Calculated properties

r2SCAN run on an extra Y atom in amorphous SiOCN with 11% H, charge +1, mean over cells' lowest sites (remark: this method missed its lab check; the glass is a bond-switching model) finished: shortest interatomic distance from Y = 2.04 Å